Calculated properties

* Pd2Ni2PtZr (Imm2, No. 44): EAM (force field) (remark: doubtful: the cell and its end members may not have kept one structure) energy relative to the composition-weighted average of ZrPtNi4 and ZrPtPd4 in their F-43m forms 73.66 meV per atom